First-principles data

Compound; Symmetry; System; Theory; Result
PtZrSSe3; No. 6; -; r²SCAN+D3(BJ); direction-averaged hole mass mh (harmonic mean) 0.522 m_0
AgAu4Ni; No. 123; -; r2SCAN; "lattice parameter along the a axis 2.906 Å; unit-cell parameter c 11.57 Å"
B2 IrAl; Pm-3m; Mn substituting for Ir, 1 in 16; PBEsol; D(E) averaged from about 0.4 eV below to about 0.4 eV above EF 0.180 states/eV per atom
GaCoFe; No. 107; (100) surface plane, film 5.7 angstroms in thickness; HSE06; "D(E) averaged from about 0.2 eV below to about 0.2 eV above EF 0.300 states/eV per atom; maximum local spin moment 3.161 Bohr magnetons"